Computed values

Q: What does RPBE ΔSCF on r2SCAN+rVV10 geometries give for a C atom (in C3H9Si; bonded to 3 H and Si) of reacted SiMe3Cl (split into C3H9Si (on Mo) and Cl (on Mo)) on bare Mo(110) (coverage 0.89 per nm²) (remark: its lab check passed, but had no case like this; other products may be lower)?
A: The C 1s BE (vs. E_F, one-point calibration to experiment) is 283.86 eV.

Task: estimate the r2SCAN meta-GGA result for an In atom (bonded to 5 O; 3.80 Å from the defect) at an O vacancy (charge +2; the missing O was bonded to 2 In and 2 Zn; nearest metals In at 2.4 Å, Zn at 2.4 Å, Zn at 2.5 Å, In at 2.7 Å and Ga at 3.4 Å) in amorphous InGaZnO4 of low density (5.24 g/cm³) (remark: such values missed their lab check, which had only other elements; a learned potential made the glass).
Answer: C_Q (e²qQ/h) of ¹¹⁵In 114 MHz and EFG asymmetry parameter η 0.75

Q: What does r2SCAN meta-GGA give for polar orthorhombic (Pca21) ZrO2 with Ga on 3.12% of the cation sites and Nb on 3.12% of the cation sites (stress-free, one quasi-random Zr30GaNbO64 cell, uniform polarization reversal through the tetragonal structure) (remark: the same calculation in r2SCAN+rVV10 missed its lab check; real films switch at far lower fields)?
A: The E_c,int from the path's maximum slope, forward direction is 6.4 MV/cm and the intrinsic coercive field from the maximum slope of the switching path, backward is 7.1 MV/cm.

Task: estimate the transition-state theory on optB88-vdW//r2SCAN+rVV10 result for MoF6 adsorbed on bare W(110) (1.13 nm² cell) (remark: not checked against measurements).
Answer: Arrhenius activation energy E_a,des for desorption of the intact molecule, T = 250 °C 2.67 eV, common logarithm of k_des in s⁻¹ for the molecularly adsorbed species leaving intact at 150 °C -15.5, common logarithm of k_des in s⁻¹ for the molecularly adsorbed species leaving intact at 250 °C -9.4, common logarithm of k_des in s⁻¹ for the molecularly adsorbed species leaving intact at 350 °C -5.3 and common logarithm of k_des in s⁻¹ for the molecularly adsorbed species leaving intact at 450 °C -2.3

Task: estimate the ωB97M-V//ωB97X-D3(BJ) result for the gas-phase ligand exchange Pt(CH3)3Cp + BH3 → PtH(CH3)2Cp + BH2CH3 (remark: not checked against measurements).
Answer: enthalpy of the singlet transition state relative to the separated reactants at 298 K 62.1 kJ/mol

Q: What does ωB97X-D3(BJ) give for the gas-phase protolysis Pt(MeCp)(CH3)3 + CH3OH → Pt(CH3O)(CH3)3 + MeCpH (MeCpH: 1-methylcyclopentadiene)?
A: The new H–C bond length in the second product is 1.11 Å and the H–C Mayer bond order in the second product (new bond) is 0.92.

Q: What does HSE06 hybrid DFT give for Ir on Si's site in alpha-quartz SiO2 (P3221) (charge +2, spin 1/2, about C2 symmetry, nucleus: Ir with 4 O at 1.77 to 1.80 Å, part of the defect and with the most spin) (remark: transition-metal guests' couplings missed their lab check; much of the isotropic part may be the PAW potential's error; the PAW potential made test molecules' isotropic parts too large; the orbital term is left out, and may be large; the isotropic part lacks core polarization; in a test radical the isotropic part was over 25% off the all-electron value)?
A: The isotropic ¹⁹³Ir hyperfine coupling a is -98.5 MHz.

Q: What does r2SCAN meta-GGA give for an In atom (bonded to 5 O; to 6 O without the defect; 3.33 Å from the defect) at interstitial H (charge -1; as H on metal; nearest metals Zn at 1.6 Å, Zn at 1.8 Å, Zn at 2.3 Å, Zn at 3.1 Å and In at 3.3 Å) in amorphous oxide of In and Zn in the atomic ratio 1:2 (remark: such values missed their lab check, which had only other elements; a learned potential made the glass; usually not the lowest form at this charge; includes a lasting rearrangement of the glass)?
A: The C_Q (e²qQ/h) of ¹¹⁵In is 88 MHz and the EFG asymmetry parameter η is 0.65.

Q: What does HSE06 on r2SCAN+rVV10 geometries give for ZrO2:(Y,Nb) in the polar Pca2₁ phase, on 3.12% and 3.12% of cation sites respectively (fully relaxed, one Zr30YNbO64 SQS, uniform switching through the tetragonal P4_2/nmc structure)?
A: The calculated band gap (at the transition state) is 4.86 eV.

Q: What does LAK + Boltzmann transport with a constant mean free path give for rock-salt YTe (Fm-3m) (r2SCAN structure) (remark: not checked against measurements; without dispersion, so weakly bound layers or chains may lie too far apart; the lattice has imaginary phonons at 295 K in one or more functionals)?
A: The transverse orbital magnetoresistance Δρ/ρ at Bλ = 100 T nm (averaged over three axes) is 0.89 %, the transverse orbital magnetoresistance Δρ/ρ at Bλ = 1000 T nm (averaged over three axes) is 14 %, the three-axis-averaged longitudinal orbital magnetoresistance at Bλ = 100 T·nm is 0.59 % and the three-axis-averaged longitudinal orbital magnetoresistance at Bλ = 1000 T·nm is 4.0 %.

Q: What does r2SCAN+rVV10//rev-vdW-DF2 give for the reaction 5/2 AlH3(N(CH3)3)(g) + 1/2 [RuF5]2(g) → Ru(s) + 5/2 AlHF2(g) + 5/2 N(CH3)3(g) + 5/2 H2(g) (remark: this method missed its lab check, putting depositions too far uphill)?
A: The ΔE_el for the reaction is -8.31 eV, the free energy change of the reaction at 200 °C, 1 bar of each gas is -11.59 eV, the free energy change of the reaction at 300 °C, 1 bar of each gas is -12.22 eV and the free energy change of the reaction at 400 °C, 1 bar of each gas is -12.84 eV.

Q: What does r2SCAN with half a core hole give for an O atom (neighbours Zn at 1.88 Å (which has 3 O), Zn at 2.09 Å (4 O), In at 2.13 Å (5 O), In at 2.26 Å (6 O); 2.23 Å from the defect) at an O vacancy (charge +2; the missing O was bonded to 1 Ga and 2 Zn; nearest metals Zn at 1.9 Å, Zn at 2.1 Å, Ga at 2.6 Å, Ga at 3.1 Å and Zn at 3.2 Å) in amorphous 1:1:2 indium-gallium-zinc oxide (broadening = 1 eV, energy calibrated to expt. ZnO peak) (remark: not checked against measurements; a learned potential made the glass)?
A: The O K-edge XANES peak height (absolute cross section, peak 1 of 2) is 1.19 Mb and the O K-edge absorption cross section at the 2nd of 2 peaks is 0.96 Mb.

Task: estimate the r2SCAN+rVV10 result for antipolar orthorhombic Pbca HfO2 (pinned to the (101) surface mesh of the polar phase at -3% biaxial strain, own lowest-energy film orientation) (remark: not checked against measurements).
Answer: calculated band gap 4.88 eV

Task: estimate the RPBE ΔSCF on r2SCAN+rVV10 geometries result for a surface Ni atom (bonded to 6 Al and 4 Ni, and to Cl of the adsorbate; 0.2 Å below the adsorbate-free surface's top heavy atom; one of 3 alike) beside reacted WCl6 (split into Cl4W (on Al and Ni) and 2 × Cl (on Al and Ni)) on bare NiAl(110) (coverage 1.08 per nm²) (remark: its lab check passed, but had no case like this; other products may be lower).
Answer: Ni 2p3/2 BE (vs. E_F, one-point calibration to experiment) 852.55 eV and Ni 2p3/2 chemical shift referenced to the substrate's own Ni 2p3/2 line -0.33 eV

Q: What does rev-vdW-DF2 give for an antiparallel-stacked ZrSe2 bilayer (interlayer sliding, AbC AcB → AbC BaC) (compressed along the stacking direction at 4 GPa, stacking written bottom first, anions in caps) (remark: the same calculation in r2SCAN+rVV10 missed its lab check; sensitive to the choice of valence shells)?
A: The Frenkel–Kontorova width of a shear-type domain wall is 2.60 nm.

Task: estimate the LAK on r2SCAN geometries result for an In atom (bonded to 5 O; 2.85 Å from the defect) at an O vacancy (charge +2; the missing O was bonded to 4 In; nearest metals In at 2.2 Å, In at 2.5 Å, In at 2.9 Å, In at 3.0 Å and In at 3.6 Å) in In2O3 with an amorphous structure (remark: such values missed their lab check, which had only other elements; a learned potential made the glass).
Answer: C_Q (e²qQ/h) of ¹¹⁵In 295 MHz

Q: What does RPBE + transition-state theory with r2SCAN vibrations give for Cu vacancy in CuAl2 (I4/mcm) (remark: the same calculation in r2SCAN missed its lab check on diffusion in compounds)?
A: The log₁₀(D_d / cm² s⁻¹) of the defect itself at 300 °C, perpendicular to the c axis is -11.5.

Task: estimate the scalar-relativistic Hartree-Fock result for a free pair of neutral arsenic and silver atoms (pair energy minus the sum of the isolated-atom energies, lowest state found) (remark: not checked against measurements).
Answer: pair potential V(r) at r = 0.3 Å 9544.4 eV, pair potential V(r) at r = 0.4 Å 4498.6 eV, pair potential V(r) at r = 0.45 Å 3218.2 eV, pair potential V(r) at r = 0.5 Å 2286.2 eV, pair potential V(r) at r = 0.6 Å 1238.3 eV and pair potential V(r) at r = 0.7 Å 731.5 eV

Task: estimate the PBEsol on HSE06 geometries result for the N_O–N_O pair in monoclinic gallium(III) oxide (charge +1, spin 1/2, on the O site with 3 Ga at a mean 1.87 Å and the O site with 3 Ga at a mean 1.87 Å, about C2h symmetry, nucleus: Ga with 4 O at 1.83 to 1.86 Å, 4.16 Å from the atom with the most spin, mean of 4 alike) (remark: this charge is never the stable one; the isotropic part lacks core polarization).
Answer: isotropic hyperfine parameter a(⁶⁹Ga) -2.97 MHz and ⁶⁹Ga anisotropic hyperfine parameter b (A∥ = a + 2b) 0.21 MHz

Q: What does B2GP-PLYP-D3(BJ)//ωB97X-D3(BJ) give for the gas-phase DI process e⁻ + GeCl2(CO) → 2e⁻ + GeCl2⁺ + CO (remark: not checked against measurements)?
A: The thermodynamic energy threshold E_thr at 0 K is 10.23 eV.

Task: estimate the r2SCAN meta-GGA result for Zn-Zr co-doped wurtzite GaN with 16.7% Zn and 16.7% Zr on the cation sites ((0001) film, in-plane biaxial strain +2%, a single quasi-random Ga32Zn8Zr8N48 configuration) (remark: not checked against measurements).
Answer: low-frequency dielectric constant for E ⊥ c, clamped cell 11.98 and κ_33 (static, fixed strain) 16.53

Task: estimate the DD-PBE0 on HSE06 geometries result for the Ge_Si–O_i pair in beta-silicon nitride (P63/m, No. 176) (charge -1, spin 1/2, about C1 symmetry, nucleus: Ge with 4 N at 1.82 to 1.83 Å, part of the defect, 2.71 Å from the atom with the most spin) (remark: this charge is never the stable one; the isotropic part lacks core polarization).
Answer: ⁷³Ge isotropic HF parameter a 0.20 MHz and ⁷³Ge axial hyperfine parameter b (defined by A∥ = a + 2b) -0.16 MHz

Task: estimate the HSE06 hybrid DFT result for H_i in cubic boron nitride (q = -1).
Answer: d_NN(H–B) 1.18 Å, spring constant for stretching between hydrogen and the closest boron atom 13.6 eV/Å², distance from H to each of its 2nd to 4th closest B neighbours 1.57 Å, radial force constant k_r between H and each of the 2nd to 4th closest neighbouring B atoms -0.4 eV/Å², d(H–N) for the 3 closest N atoms 1.86 Å and k_stretch(H–N) for the 3 nearest N atoms 7.6 eV/Å²

Task: estimate the r2SCAN + harmonic transition-state theory result for a regular Si-N bond near the interface of Si3N4 on the polar faces of GaN (1.1 Å into the amorphous Si3N4 from interface 2, the N face, (000-1), of GaN against Si3N4, total charge 0, reaction: Si-N + HF → Si-F + H-N) (remark: one path at one site in one model; the bonds that change differ from those named; may include a change elsewhere in the stack; only H's modes are counted, with one too many at the saddle; no tunnelling; not checked against measurements).
Answer: k_H/k_D for the forward reaction at 125 °C 0.7, k_H/k_D for the forward reaction at 400 °C 0.8, k_r,H/k_r,D at 125 °C 1.0 and k_r,H/k_r,D at 400 °C 1.0